{"compound": "Nb3V3SnGe", "space_group": "Pmm2", "system": "-1.6% uniaxial strain along [010]", "method": "DFT-PBE", "electronic density of states near the Fermi level (within about 0.2 eV) [states/eV per atom]": 1.332, "energy relative to the unstrained structure [meV/atom]": 2.144, "uniaxial normal stress (compression negative) [GPa]": -2.760}
{"compound": "tetragonal Al3AuLa", "space_group": "#107", "system": "at p = 1.5 GPa", "method": "DFT (LDA)", "electronic density of states near the Fermi level (within about 0.2 eV) [states/eV per atom]": 0.246}
{"compound": "ZrW3Si4", "space_group": "Pmm2", "method": "DFT-PBEsol", "electronic density of states near the Fermi level (within about 0.2 eV) [states/eV per atom]": 0.422}
{"compound": "hexagonal CLi6S", "space_group": "#187", "method": "DFT-PBE", "electronic density of states near the Fermi level (within about 0.2 eV) [states/eV per atom]": 0.111, "shear modulus (VRH average) [GPa]": 23.54, "Young's modulus (Voigt–Reuss–Hill average) [GPa]": 58.56, "elastic stiffness coefficient c11 [GPa]": 74.19, "elastic stiffness coefficient c12 [GPa]": 39.40, "elastic stiffness coefficient c13 [GPa]": 6.14}
{"compound": "NbZrGeO6", "space_group": "P3m1", "method": "MS2", "electronic density of states near the Fermi level (within about 0.2 eV) [states/eV per atom]": 0.291}
{"compound": "cubic In2LiRu", "space_group": "#225", "system": "+1.5% (110) biaxial strain", "method": "DFT (LDA)", "electronic density of states near the Fermi level (within about 0.2 eV) [states/eV per atom]": 0.488, "average Fermi velocity [10⁵ m/s]": 6.491, "energy relative to the unstrained structure [meV/atom]": 4.703, "average in-plane stress (tensile positive) [GPa]": 3.090}
{"compound": "ZrNiSi4", "space_group": "R-3m", "method": "DFT-PBE", "electronic density of states near the Fermi level (within about 0.2 eV) [states/eV per atom]": 0.293}
{"compound": "Ge3Sn", "space_group": "P-4m2", "system": "-1% biaxial strain in the (100) plane", "method": "DFT (LDA)", "electronic density of states near the Fermi level (within about 0.2 eV) [states/eV per atom]": 0.053, "energy relative to the unstrained structure [meV/atom]": 1.979, "average in-plane stress (tensile positive) [GPa]": -1.298}
{"compound": "tetragonal HfN2Ti", "space_group": "#123", "system": "-1% (100) biaxial strain", "method": "WC", "electronic density of states near the Fermi level (within about 0.2 eV) [states/eV per atom]": 0.385, "average Fermi velocity [10⁵ m/s]": 7.762}
{"compound": "LiTaF3", "space_group": "P63/mmc", "system": "-2.4% uniaxial strain along [1-100]", "method": "DFT-PBEsol", "electronic density of states near the Fermi level (within about 0.2 eV) [states/eV per atom]": 0.891, "energy relative to the unstrained structure [meV/atom]": 0.152, "uniaxial normal stress (compression negative) [GPa]": -0.098}
{"compound": "NbC", "space_group": "P-6m2", "method": "DFT-PBE", "electronic density of states near the Fermi level (within about 0.2 eV) [states/eV per atom]": 0.833, "average Fermi velocity [10⁵ m/s]": 3.600}
{"compound": "monoclinic Cd2CuGeO4", "space_group": "#8", "system": "keeping the Mg2CuGeO4 lattice", "method": "DFT (LDA)", "remark": "doubtful: a control may not isolate what it is meant to, or may not be quite as described", "electronic density of states near the Fermi level (within about 0.2 eV) [states/eV per atom]": 0.097}
{"compound": "PtPd", "space_group": "R-3m", "system": "on the lattice of CoPd", "method": "DFT-PBE", "electronic density of states near the Fermi level (within about 0.2 eV) [states/eV per atom]": 1.586, "average Fermi velocity [10⁵ m/s]": 3.881, "intraband plasma frequency ω_p (isotropic average) [eV]": 8.572, "free-carrier plasma energy in the ab plane [eV]": 8.580, "Drude plasma frequency for light polarized along c [eV]": 8.557, "ρ_0λ averaged over transport directions [10⁻¹⁶ Ω m²]": 3.856}
{"compound": "tetragonal BaP2Ru2", "space_group": "#139", "method": "RPBE", "electronic density of states near the Fermi level (within about 0.2 eV) [states/eV per atom]": 0.351}
{"compound": "hexagonal Ti", "space_group": "#191", "method": "DFT-PBE", "electronic density of states near the Fermi level (within about 0.2 eV) [states/eV per atom]": 0.978, "average Fermi velocity [10⁵ m/s]": 2.214, "ΔE vs. HCP [meV/atom]": -5.43}
{"compound": "Pd6GeSi2", "space_group": "P-62m", "system": "+0.5% uniaxial strain along [11-20]", "method": "DFT-r2SCAN", "electronic density of states near the Fermi level (within about 0.2 eV) [states/eV per atom]": 0.224, "energy relative to the unstrained structure [meV/atom]": 0.093, "uniaxial normal stress (compression negative) [GPa]": 0.353}
{"compound": "orthorhombic Cl6Cs2GeHg", "space_group": "#38", "system": "-0.75% uniaxial strain parallel to [001]", "method": "DFT-PBEsol", "electronic density of states near the Fermi level (within about 0.2 eV) [states/eV per atom]": 0.051, "energy relative to the unstrained structure [meV/atom]": 0.118, "uniaxial normal stress (compression negative) [GPa]": -0.174}
{"compound": "monoclinic C2Mo3N2Nb", "space_group": "#6", "system": "-2.4% biaxial strain in (010), no Poisson relaxation", "method": "LAK", "electronic density of states near the Fermi level (within about 0.2 eV) [states/eV per atom]": 0.262}
{"compound": "InGaAsBi", "space_group": "Pmm2", "method": "PBE+D3(BJ)", "remark": "doubtful", "electronic density of states near the Fermi level (within about 0.2 eV) [states/eV per atom]": 0.070}
{"compound": "tetragonal Ir2Si2Y", "space_group": "#139", "system": "at p = 9 GPa", "method": "DFT-r2SCAN", "electronic density of states near the Fermi level (within about 0.2 eV) [states/eV per atom]": 0.309}
{"compound": "orthorhombic CoPtSi2", "space_group": "#31", "method": "DFT-PBE", "electronic density of states near the Fermi level (within about 0.2 eV) [states/eV per atom]": 0.217}
{"compound": "trigonal CCrFeN", "space_group": "#156", "system": "-2.4% (0001) biaxial strain", "method": "DFT-r2SCAN", "electronic density of states near the Fermi level (within about 0.2 eV) [states/eV per atom]": 0.559, "average Fermi velocity [10⁵ m/s]": 2.916, "spin polarization near the Fermi level [%]": 33.51, "maximum spin magnetic moment on a single atom [μ_B]": 1.710}
{"compound": "tetragonal Ge3MoSi3W2", "space_group": "#107", "system": "-1% (001) biaxial strain", "method": "revTPSS", "electronic density of states near the Fermi level (within about 0.2 eV) [states/eV per atom]": 0.173, "energy relative to the unstrained structure [meV/atom]": 4.464, "average in-plane stress (tensile positive) [GPa]": -5.044}
{"compound": "In3GaSe4", "space_group": "Cmmm", "system": "+3% uniaxial strain along [001], other dimensions held", "method": "r2SCAN+rVV10", "electronic density of states near the Fermi level (within about 0.2 eV) [states/eV per atom]": 0.353}